First-principles data

| Formula | System | Method | Remark | Result |
|---|---|---|---|---|
| the reaction CH4* → CH3* + H* on Ni-terminated δ-Ni2Si(100) (axes b < a < c) | - | r2SCAN+rVV10//rev-vdW-DF2 | not checked against measurements | reaction energy with each species adsorbed separately 0.22 eV |
| the reaction SiF2I* → SiFI* + F* on Si-terminated Mo3Si(110) | - | r2SCAN+rVV10//rev-vdW-DF2 | not checked against measurements | reaction energy with each species adsorbed separately 0.47 eV |
| CH₂OH* → CH₂* + OH* on W(110) | - | optB88-vdW//rev-vdW-DF2 | not checked against measurements | reaction energy with each species adsorbed separately -1.65 eV |
| H-covered GaN(0001), strained by −1.5% in its plane | reaction H* + H* → H2(g) (recombinative desorption) at two neighbouring top atoms (Ga-H and Ga-H), H on three top atoms in four, 1.02 nm² cell | r2SCAN+rVV10 | not checked against measurements | energy change of reaction, final state = separated products 2.42 eV; reaction energy to the adsorbed products, before desorption 2.18 eV; energy of desorption of the gaseous product 0.24 eV |
| HCl_ads → Cl_ads + H_ads on CoSi₂(111), Si-terminated | - | RPBE//rev-vdW-DF2 | not checked against measurements | reaction energy with each species adsorbed separately -0.81 eV |
| dissociation of adsorbed CCCC into 2 adsorbed C2 on the Si-terminated tetragonal WSi₂(112) surface | - | RPBE//rev-vdW-DF2 | not checked against measurements | reaction energy with each species adsorbed separately 0.77 eV |
| Al(CH₃)₃Cl + RhCl₂ → Al(CH₃)₂Cl + Rh(CH₃)Cl₂ reaction with all species adsorbed on Al/Rh-terminated RhAl(110) | - | optB88-vdW//rev-vdW-DF2 | this method puts whole depositions too far uphill; a pose with a barely broken bond is lower | reaction energy with each species adsorbed separately -0.41 eV |
| Hf₂Si₂O₅N₂ in non-crystalline form | reaction Si-O + HF → Si-F + H-O of one molecule with one Si-O bond, at one 1.6 Å bond picked for a low transition state, with the attacked Si bonded to 3 O and 1 N, and the leaving O to 1 Si and 1 Hf at an angle of 137° to the bond | r2SCAN+rVV10 | this method missed its lab check on reaction energies; a learned potential made the glass; other bonds change too; the search is unsure in glasses with a metal; the attacked bond doesn't fully break | energy change on reaction, starting from the free gas and the gas-free glass (negative when favoured) -0.89 eV |
| TiN(111) surface with a full O monolayer at bulk-continuation N sites, one in three O present as O-H | reaction O-H* + HfCp(OMe)3 → O-Hf(C5H5)(OMe)2* + MeOH (with further changes of bonds; HfCp(OMe)3 = (cyclopentadienyl)trimethoxohafnium), in-plane cell area 0.93 nm² | r2SCAN+rVV10 | not checked against measurements; other bonds change too | reaction energy including product desorption, relative to the separated reactants -1.43 eV; energy required to desorb the gaseous product 0.24 eV |
| reaction NH2* → NH* + H* on Si-terminated ZrSi2(021) (axes c < a < b) | - | rev-vdW-DF2 | not checked against measurements | reaction energy with each species adsorbed separately -0.09 eV |
| clean tetragonal SrTiO₃(001) with TiO₂ as the outermost layer | etch step HCl(g) → Cl (on 1 Ti) + H (on 1 O) (HCl splitting its H-Cl bond, starting over Ti and O), 1.21 nm² slab cell | ωB97M-V//r2SCAN+rVV10 | not checked against measurements | ΔE from the separated reactants to the product -1.93 eV |
| amorphous SiOCN with 11% H (modelled as Si40O40N18C10H14) | reaction Si-C + NH3 → Si-NH2 + H-C of one molecule with one Si-C bond, at one 1.89 Å bond picked for a low transition state, with the attacked Si bonded to 2 O, 1 N and 1 C, and the leaving C to 2 H and 2 Si at angles of 101°, 111° and 118° to the bond | r2SCAN+rVV10 | this method missed its lab check on reaction energies; the glass is a bond-switching model | energy change on reaction, starting from the free gas and the gas-free glass (negative when favoured) -1.03 eV |
| the reaction CH3CHCHN(CH2)CH2* → CH2CHCHN(CH2)CH2* + H* on Si-terminated NiSi2(111) | - | r2SCAN+rVV10//rev-vdW-DF2 | not checked against measurements | reaction energy with each species adsorbed separately 0.58 eV |
| reaction Ta((CH3)3CN)(N(CH3)2)(NH2)* + H* → Ta((CH3)3CN)(NH2)* + HN(CH3)2* on N-terminated ε-TaN(10-11) | - | RPBE//rev-vdW-DF2 | this method puts whole depositions too far uphill | reaction energy with each species adsorbed separately 0.58 eV |
| amorphous HfO₂ with 6.7 OH/nm² | reaction O-H* + HfCl4 → O-HfCl3* + HCl, in-plane cell area 1.19 nm² | r2SCAN+rVV10 | not checked against measurements; one patch of a glass that a learned potential made | reaction energy from the separated reactants to the adsorbed products -1.74 eV; reaction energy including product desorption, relative to the separated reactants -1.46 eV; energy required to desorb the gaseous product 0.28 eV |
| the reaction BCl* + H* → HCl* + B* on Ir(111) | - | r2SCAN+rVV10//rev-vdW-DF2 | not checked against measurements | reaction energy with each species adsorbed separately 1.81 eV |